Computed values

- Al4O3 (Pmc2_1): r2SCAN+rVV10 total magnetic moment per atom 0.0 μB per atom
- Fe3Mn3Nb2Zr2Si2(10-11) surface (P-6m2): r2SCAN surface energy 2.4 J/m2
- ZnGa2GeP4 (I-4): r2SCAN+rVV10 total magnetic moment per atom 0.0 μB per atom
- tellurium trioxide (R-3c): the study of doping limits (r2SCAN, against HSE06's band edges) CBM energy minus n-type Fermi-level pinning energy -2.06 eV, Fermi-level limit for hole doping, measured upward from the top of the valence band 1.03 eV
- SnTiZr19Sb12N3 (P312): r2SCAN mean atomic volume 21 Å³/atom
- IrBi6O12(0001) surface (R-3): r2SCAN (remark: perhaps lowered by a distortion) surface energy 0.4 J/m2
- silver ditungstate (P-1): r2SCAN formation energy from the elements -1.7 eV/atom
- Zr2N2Te(0001) surface (P6_3/mmc): r2SCAN+rVV10 surface energy 0.9 J/m2
- Pt5NiCo3 (C2): r2SCAN shear modulus of elasticity 93 GPa, tensile modulus 246 GPa
- cubic Sn2K2O3(100) surface: r2SCAN surface energy 0.5 J/m2
- ReN2H (P3m1): r2SCAN+rVV10 formation energy from the elements -0.3 eV/atom
- Cd2BaTe3 (Pmn2_1): r2SCAN+rVV10 shear modulus of elasticity 11 GPa, tensile modulus 30 GPa
- Sn3HgLi4F18 (R-3): r2SCAN+rVV10 total magnetic moment per atom 0.0 μB per atom
- Nb38TaO40 (P1): r2SCAN compression modulus 258 GPa
- ZrTh2N3 (P-3m1): r2SCAN density ρ 10.79 g/cm3, signed distance to the hull of all other phases (positive above) 67 meV atom⁻¹, atomisation energy per atom 7.06 eV/atom, DOS at the Fermi level 0.38 per eV per atom
- Nb6Co3NiSi2 (R-3m): r2SCAN density ρ 8.15 g/cm3, signed distance to the hull of all other phases (positive above) 73 meV atom⁻¹, atomisation energy per atom 5.92 eV/atom, DOS at the Fermi level 0.86 per eV per atom
- IrBaSi3(101) surface (I4mm): r2SCAN surface energy 1.1 J/m2
- Zn2CdMgS4(110) surface (I-42m): r2SCAN surface energy 0.6 J/m2
- Pd6Ba9O2 (R-3): r2SCAN mean atomic volume 31 Å³/atom
- V2SrF12 (C2/c), without spin polarization: r2SCAN+U+rVV10 mean atomic volume 13 Å³/atom
- Ga3AlN4 (Cmc21), (010) surface: r2SCAN+rVV10 surface energy 2.1 J/m2
- TiMg6O8 (Fm-3m): r2SCAN compression modulus 148 GPa
- FeB-type lanthanum monosilicide(102) surface: r2SCAN+rVV10 surface energy 1.1 J/m2
- Cs2CuTaSe4 (Fddd): r2SCAN+rVV10 mean atomic volume 33 Å³/atom
- PuLuO4 (Fddd): HSE06 calculated energy band gap 2.3 eV
- TaCs3S4 (Pnma): r2SCAN+rVV10 density ρ 4.16 g/cm3, signed distance to the hull of all other phases (positive above) -212 meV atom⁻¹, atomisation energy per atom 4.42 eV/atom
- Ni9Si2As (Cmmm): r2SCAN compression modulus 228 GPa
- NdCuO3 (Pnma), (011) surface: r2SCAN+U surface energy 1.4 J/m2
- Al6Ca2SrC6 (P-3m1): r2SCAN mean atomic volume 13 Å³/atom
- Sn8Zn8Mg8Ge8AsN31(001) surface (P1): r2SCAN surface energy 1.6 J/m2
- Mn2TiSi4O12 (P-1): r2SCAN+U+rVV10 exfoliation energy 15.0 meV/Å^2
- AlRe3Sc2(10-12) surface (P6_3/mmc): r2SCAN surface energy 2.4 J/m2